Calculated properties

compound	space group	system	functional	calculated band gap [eV]	experimental value
InS	Fm-3m	at 1.5 GPa	SCAN	0.00	InS (orthorhombic, Pnnm) at ambient pressure: band gap = 2.07 eV (4.2 K)
CsCl-type lead sulfide	-	under 1.5 GPa	r2SCAN+D3(BJ)	0.00	PbS (Fm-3m) at ambient pressure: band gap = 0.4 eV (bulk)
Mg3Pd4Cd2	P-3m1	-	HSEsol	0.00	-
KGdO2	R-3m	-	PBEsol+SOC	3.01	-
Cd5Mg2STe6	Cm	-	hybrid DFT (HSE06)	1.83	-
Sn3CdO4	R-3m	-	DFT (r2SCAN)	0.00	-
calcium pyroantimonate	P21	-	r2SCANh	1.93	Ca2Sb2O7 (Imma): band gap = 4.02 eV
ilmenite-type nickel titanate	-	+2% uniaxial deformation along [0001]	hybrid DFT (HSE06)	4.07	-